DFT results

1. VGe (P213): r2SCAN-L D(E) averaged from about 0.2 eV below to about 0.2 eV above E$_{F}$ 0.532 states/eV per atom
2. BSe (P-3m1): DFT (LDA) (remark: doubtful: it includes the strain energy of another functional's geometry) total energy with respect to the R$\bar{3}$m structure 3.68 meV per atom